Simulation summary

* Ag2FeSbO6 (P21/c): r2SCAN+U quadrupole coupling size (Sb) 97.1 MHz, highest NQR line (Sb) 27.6 MHz
* Ca2NiGa (R3m): r2SCAN+rVV10 quadrupole coupling size (Ga) 40.0 MHz, highest NQR line (Ga) 20.0 MHz
* LaPdGa (Pnma): DFT (r2SCAN) quadrupole coupling size (Pd) 244 MHz, highest NQR line (Pd) 73.3 MHz, field gradient Vzz (Ga) -4.15 ×10²¹ V/m², field gradient's asymmetry (Ga) 1, quadrupole coupling size (Ga) 17.1 MHz, highest NQR line (Ga) 9.89 MHz
* C14H14B2N2NiO8S4 (P-1): r2SCAN+rVV10 quadrupole coupling size (Ni) 61.2 MHz, highest NQR line (Ni) 30.6 MHz, field gradient Vzz (B) 2.95 ×10²¹ V/m², field gradient's asymmetry (B) 0.28, quadrupole coupling size (B) 2.90 MHz, highest NQR line (B) 1.47 MHz
* Nb8Co2RhSb4 (I-42m): DFT (r2SCAN) quadrupole coupling size (Sb) 83.2 MHz, highest NQR line (Sb) 24.9 MHz
* BaPd2Zn5 (Immm): DFT (r2SCAN) quadrupole coupling size (Pd) 32.4 MHz, highest NQR line (Pd) 9.15 MHz
* InSbO4 (P21/c): DFT (r2SCAN) quadrupole coupling size (Sb) 164 MHz, highest NQR line (Sb) 48.6 MHz
* Pd2HfGa (Pmmn): DFT (r2SCAN) quadrupole coupling size (Hf) 358 MHz, highest NQR line (Hf) 74.0 MHz, field gradient Vzz (Ga) -3.14 ×10²¹ V/m², field gradient's asymmetry (Ga) 0.25, quadrupole coupling size (Ga) 13.0 MHz, highest NQR line (Ga) 6.56 MHz
* TmCo3B2 (P6/mmm): DFT (r2SCAN) quadrupole coupling size (B) 0.252 MHz, highest NQR line (B) 0.126 MHz
* BaCoSi2 (Pmmn): DFT (r2SCAN) quadrupole coupling size (Co) 27.9 MHz, highest NQR line (Co) 5.82 MHz, field gradient Vzz (Si) 2.25 ×10²¹ V/m², field gradient's asymmetry (Si) 0.49
* MnCoPt2 (P4/mmm): DFT (r2SCAN) quadrupole coupling size (Co) 42.3 MHz, highest NQR line (Co) 8.84 MHz
* ZrTiCu2 (P4/mmm): DFT (r2SCAN) quadrupole coupling size (Ti) 10.0 MHz, highest NQR line (Ti) 2.15 MHz, field gradient Vzz (Cu) -1.66 ×10²¹ V/m², field gradient's asymmetry (Cu) 0.00, quadrupole coupling size (Cu) 8.84 MHz, highest NQR line (Cu) 4.42 MHz
* Y3Cu4P4O2 (I4/mmm): DFT (r2SCAN) quadrupole coupling size (O) 0.754 MHz, highest NQR line (O) 0.226 MHz
* BaCu5Al2 (Immm): DFT (r2SCAN) quadrupole coupling size (Al) 8.41 MHz, highest NQR line (Al) 2.52 MHz
* BiAsS3 (Pnma): r2SCAN+rVV10 quadrupole coupling size (As) 119 MHz, highest NQR line (As) 59.5 MHz
* Fr2RbZrOF5 (I4mm): DFT (r2SCAN) quadrupole coupling size (O) 2.96 MHz, highest NQR line (O) 0.889 MHz
* InGa2Al (P4/mmm): DFT (r2SCAN) quadrupole coupling size (Ga) 1.95 MHz, highest NQR line (Ga) 0.973 MHz, field gradient Vzz (Al) 0.04 ×10²¹ V/m², field gradient's asymmetry (Al) 0.00, quadrupole coupling size (Al) 0.143 MHz, highest NQR line (Al) 0.043 MHz
* NaInP2S6 (Fdd2): r2SCAN+rVV10 quadrupole coupling size (In) 20.6 MHz, highest NQR line (In) 3.33 MHz, field gradient Vzz (P) 0.62 ×10²¹ V/m², field gradient's asymmetry (P) 0.95
* AgFeBr4 (P-42c): r2SCAN+U+rVV10 quadrupole coupling size (Br) 141 MHz, highest NQR line (Br) 80.1 MHz
* SrScIrO6 (P312): DFT (r2SCAN) quadrupole coupling size (Sc) 7.27 MHz, highest NQR line (Sc) 1.56 MHz, field gradient Vzz (O) 6.12 ×10²¹ V/m², field gradient's asymmetry (O) 0.63, quadrupole coupling size (O) 3.79 MHz, highest NQR line (O) 1.07 MHz
* BaHf(BO3)2 (R-3c): DFT (r2SCAN) quadrupole coupling size (Hf) 103 MHz, highest NQR line (Hf) 22.1 MHz, field gradient Vzz (B) 2.72 ×10²¹ V/m², field gradient's asymmetry (B) 0.00, quadrupole coupling size (B) 2.67 MHz, highest NQR line (B) 1.33 MHz
* Nb4GaB2P (P-6m2): DFT (r2SCAN) quadrupole coupling size (B) 0.047 MHz, highest NQR line (B) 0.023 MHz, field gradient Vzz (P) -1.22 ×10²¹ V/m², field gradient's asymmetry (P) 0.00
* KLi2AcAs2 (P-3m1): r2SCAN+rVV10 quadrupole coupling size (Li) 0.297 MHz, highest NQR line (Li) 0.148 MHz, field gradient Vzz (Ac) -0.17 ×10²¹ V/m², field gradient's asymmetry (Ac) 0.00, field gradient Vzz (As) 2.63 ×10²¹ V/m², field gradient's asymmetry (As) 0.00
* Zr3Co2In2 (Cmmm): DFT (r2SCAN) quadrupole coupling size (In) 187 MHz, highest NQR line (In) 31.2 MHz